{"formula": "C15 LaRh2", "xc": "PBE+D3", "net magnetic moment μ [μB/atom]": 0.00}
{"formula": "orthorhombic CaSiN2", "xc": "r2SCANh", "formation energy [eV per atom]": -1.44}
{"formula": "hexagonal perovskite Ba5Nb4O15", "xc": "BLYP", "ε∞": 4.84}
{"formula": "Nowotny–Juza LiZnN", "xc": "DFT-PBE", "length of lattice vector a [Å]": 4.921, "measured": "a = 4.877 Å (fluorite type)"}